crystal & space group & functional & remark & average Zr-site bond length (3 nearest neighbors) [Å] \\
\hline
BaAl2ZrO6 & R32 & DFT (PBEsol) & doubtful & 2.070 \\
Zr$_4$Nb$_2$N$_3$ & C2/m, no. 12 & DFT (PBE) & - & 2.267 \\
ZrMoC & P31m & DFT (PBEsol) & doubtful & 2.279 \\